DFT results

Crystal, System, Functional, Remark, Result
F-terminated Si0.5Ge0.5(100)-(2×1) with one F per dimer atom, "etch step (*GeF)(*Si)2SiF + HF(g) → (*GeF)(*Si)SiF2 + *SiH (HF breaking the Si-Si back bond), attack on the 2.36 Å bond of Si, initial distances to F, Si, Si and Ge of 1.60, 2.35, 2.36 and 2.47 Å respectively, 1.22 nm² slab cell", transition-state theory on rev-vdW-DF2//r2SCAN+rVV10, r2SCAN+rVV10 missed its lab check on barriers; one random arrangement of the alloy, common logarithm of the rate in s⁻¹ per empty site for crossing the barrier from the gas at 1 Torr and 25 °C -14.3; common logarithm of the rate in s⁻¹ per empty site for crossing the barrier from the gas at 1 Torr and 250 °C -6.8; common logarithm of the rate in s⁻¹ per empty site for crossing the barrier from the gas at 1 Torr and 600 °C -2.8; log₁₀[k(25 °C)/s⁻¹] for reaction from the adsorbed complex -12.4; log₁₀[k(250 °C)/s⁻¹] for reaction from the adsorbed complex -1.6; log₁₀[k(600 °C)/s⁻¹] for reaction from the adsorbed complex 4.2
clean Si(001)-(2×1), "reaction PCl3(g) → PCl2* + Cl* (dissociative adsorption; the two halves go to opposite ends of two neighbouring dimers) at whichever two nearby dimer atoms give the lowest path (bare Si and bare Si), A = 2.36 nm² per surface cell", transition-state theory on rev-vdW-DF2//r2SCAN+rVV10, r2SCAN+rVV10 missed its lab check on barriers, "lg(r/s⁻¹) per free surface site, gas → TS, 1 Torr, 400 °C 4.3; lg(r/s⁻¹) per free surface site, gas → TS, 1 Torr, 600 °C 3.5; lg(r/s⁻¹) per free surface site, gas → TS, 1 Torr, 800 °C 3.1; lg(r/s⁻¹) per free surface site, gas → TS, 1 Torr, 1000 °C 2.8; lg(k/s⁻¹), adsorbed state → TS, at 400 °C 10.7; lg(k/s⁻¹), adsorbed state → TS, at 600 °C 11.2"
low-cristobalite SiO2(101) carrying 4.9 single silanol (≡Si–OH) sites per nm², "etch step (*O)3Si(NH2) + H2O(g) → (*O)3Si(OH) + NH3(g) (H2O replacing NH2), simulation cell of 1.63 nm²", transition-state theory on HSE06-D3(BJ)//r2SCAN+rVV10, r2SCAN+rVV10 missed its lab check on barriers, common logarithm of the rate in s⁻¹ per empty site for crossing the barrier from the gas at 1 Torr and 250 °C -5.1; common logarithm of the rate in s⁻¹ per empty site for crossing the barrier from the gas at 1 Torr and 600 °C -1.9; log₁₀[k(25 °C)/s⁻¹] for reaction from the adsorbed complex -10.9; log₁₀[k(250 °C)/s⁻¹] for reaction from the adsorbed complex -0.4; log₁₀[k(600 °C)/s⁻¹] for reaction from the adsorbed complex 5.2